Simulation summary

formula, space group, theory, formation energy from the elements [eV per atom]
CoNi2Ge6, Immm, PET-OMat-S (machine-learned potential), -0.17